Mg2CrGaO5 in P63/mmc was studied in PBE+U, where its formation energy equals -2.61 eV atom⁻¹.

Ca3InCoO6 in R-3c was studied in PBE+U, where its formation energy equals -2.58 eV atom⁻¹.

Ge2SnN4 in Pm was studied in PET-OMat-S (machine-learned potential), where its formation energy equals 0.07 eV atom⁻¹.

ZrWN in Cm was studied in DFT (LDA), where its formation energy equals -1.06 eV atom⁻¹.

Within DFT (LDA), BeGeCTe in R3m (remark: doubtful: it includes the strain energy of another functional's geometry) is found to have a formation energy of 0.71 eV atom⁻¹.

Sc5YN6 in C2/m was studied in RPBE (remark: doubtful: it includes the strain energy of another functional's geometry), where its formation energy equals -1.89 eV atom⁻¹.

Within DFT-PBE, HfVN2 in Ama2 is found to have a formation energy of -1.23 eV atom⁻¹.

ordered In0.5Ga0.5Sb in Cm was studied in MACE-MPA-0 (machine-learned potential), where its formation energy equals 0.00 eV atom⁻¹.

Within DFT (LDA), Li5ScN2Te in P4/mmm is found to have a formation energy of -0.89 eV atom⁻¹.

HfZrTi2Cr8 in P3m1 was studied in DFT-PBEsol (remark: doubtful: it includes the strain energy of another functional's geometry), where its formation energy equals -0.05 eV atom⁻¹.

WReS3Te in P3m1 was studied in MACE-MPA-0 (machine-learned potential) (remark: doubtful: it includes the strain energy of another functional's geometry), where its formation energy equals -0.32 eV atom⁻¹.

LiSbS2 in C2/c was studied in DFT (r2SCAN), where its formation energy equals -0.79 eV atom⁻¹.

Within PET-OMat-S (machine-learned potential), LuPd2 in I4/mmm is found to have a formation energy of -0.84 eV atom⁻¹.

Within DFT (r2SCAN), GeSiC in P3m1 is found to have a formation energy of 1.18 eV atom⁻¹.

Within DFT-PBE, PbLaTi2O6 in R32 (remark: doubtful: it includes the strain energy of another functional's geometry) is found to have a formation energy of -2.73 eV atom⁻¹.

TiSiCSn in Pmm2 was studied in DFT-PBEsol, where its formation energy equals 0.41 eV atom⁻¹.

Within vdW-DF-cx, In3GaSe3S in P3m1 is found to have a formation energy of -0.55 eV atom⁻¹.

Al8C3Si3 in C2/m was studied in DFT-PBEsol, where its formation energy equals 0.21 eV atom⁻¹.

Sc2AlAs3 in P-6m2 was studied in PET-MAD-S 1.6 (machine-learned potential), where its formation energy equals -0.99 eV atom⁻¹.

Ca3CSe in Pm-3m was studied in PBEsol+D3(BJ), where its formation energy equals -0.64 eV atom⁻¹.

CdHgSe2 in P3m1 was studied in PET-OMAD-S (machine-learned potential), where its formation energy equals -0.38 eV atom⁻¹.

Within RPBE, ordered Hf0.75Zr0.25O2 in P-42m (remark: doubtful: it includes the strain energy of another functional's geometry) is found to have a formation energy of -3.18 eV atom⁻¹.

Within DFT (r2SCAN), PbAl2ZrO6 in R32 (remark: doubtful: it includes the strain energy of another functional's geometry) is found to have a formation energy of -2.87 eV atom⁻¹.

Within rev-vdW-DF2, Cd3Sn5S8 in Fmm2 is found to have a formation energy of -0.39 eV atom⁻¹.

Within PET-MAD-S 1.6 (machine-learned potential), Hf2Si3C4Ge in R3m (remark: doubtful: it includes the strain energy of another functional's geometry) is found to have a formation energy of -0.10 eV atom⁻¹.

NiAl2 in P-3m1 was studied in DFT-PBEsol, where its formation energy equals -0.30 eV atom⁻¹.

CoPtNi2 in C2/m was studied in DFT (r2SCAN) (remark: doubtful: it includes the strain energy of another functional's geometry), where its formation energy equals -0.05 eV atom⁻¹.

Within WC, Cd6MgSeTe6 in Cm (remark: doubtful: it includes the strain energy of another functional's geometry) is found to have a formation energy of -0.46 eV atom⁻¹.

Within DFT (r2SCAN), In4GaBP6 in Cm is found to have a formation energy of -0.22 eV atom⁻¹.

NbAs2 in C2/m was studied in PET-OMat-S (machine-learned potential), where its formation energy equals -0.48 eV atom⁻¹.

Within PBE+D3(BJ), NbMo3Se8 in Pmm2 is found to have a formation energy of -0.72 eV atom⁻¹.

PbCdSeTe in Pmm2 was studied in PBE+D3(BJ), where its formation energy equals -0.28 eV atom⁻¹.